HSE06 on r²SCAN geometries predicts that an O atom (neighbours In at 2.07 Å (which has 4 O), In at 2.16 Å (5 O), In at 2.18 Å (6 O); 3.63 Å from the defect) at an O vacancy holding two H (charge 0; as two H on metals; the missing O was bonded to 2 Ga and 2 Zn; nearest metals Ga at 1.8 Å, Zn at 2.1 Å, Ga at 2.7 Å, Zn at 2.7 Å and Zn at 3.6 Å) in underdense amorphous InGaZnO4 of density 5.24 g/cm³ (remark: such values missed their lab check; a learned potential made the glass; includes a lasting rearrangement of the glass) has a ¹⁷O C_Q of 4.96 MHz and a ηQ of 0.25.
HSE06 on r²SCAN geometries gives an O atom (bonded to 1 Ga and 3 Zn at 1.90 to 2.03 Å) in amorphous In-Ga-Zn oxide (In:Ga:Zn = 1:1:2) (defect-free, quenched sample 3) (remark: such values missed their lab check; a learned potential made the glass) a ¹⁷O C_Q of -1.24 MHz.
LAK on r²SCAN geometries predicts that an O atom (bonded to 3 In at 2.10 to 2.15 Å) in amorphous multicomponent oxide with In, Ga and Zn cations in a mole ratio of 5:1:3 (melt-quench model no. 1, without defects) (remark: such values missed their lab check; a learned potential made the glass) has a ¹⁷O C_Q of 3.41 MHz.
DFT (r2SCAN) predicts that an O atom (bonded to 3 In at 2.05 to 2.09 Å) in amorphous multicomponent oxide with In, Ga and Zn cations in a mole ratio of 2:1:1 (melt-quench model no. 3, without defects) (remark: such values missed their lab check; a learned potential made the glass) has a ¹⁷O C_Q of 4.75 MHz and a ηQ of 0.29.
DFT (r2SCAN) predicts that an O atom (bonded to 3 In and 1 Ga; 3.19 Å from the defect) at an O vacancy (charge 0; the missing O was bonded to 3 In; nearest metals In at 1.6 Å, In at 2.0 Å, In at 2.2 Å, Ga at 3.0 Å and Zn at 3.2 Å) in amorphous multicomponent oxide with In, Ga and Zn cations in a mole ratio of 4:2:3 (remark: such values missed their lab check; a learned potential made the glass) has a ¹⁷O C_Q of 3.25 MHz and a ηQ of 0.55.
HSE06 on r²SCAN geometries gives an O atom (bonded to 3 In; 3.48 Å from the defect) at interstitial H (charge +1; as a hydroxyl; nearest metals In at 2.7 Å, In at 2.7 Å, In at 2.8 Å, In at 3.1 Å and In at 3.3 Å) in amorphous In2O3 (remark: such values missed their lab check; a learned potential made the glass; includes a lasting rearrangement of the glass) a ¹⁷O C_Q of 4.04 MHz.
LAK on r²SCAN geometries predicts that an O atom (bonded to 1 In, 1 Ga and 1 Zn at 1.83 to 2.05 Å) in amorphous multicomponent oxide with In, Ga and Zn cations in a mole ratio of 1:3:2 (melt-quench model no. 1, without defects) (remark: such values missed their lab check; a learned potential made the glass) has a ¹⁷O C_Q of 5.01 MHz.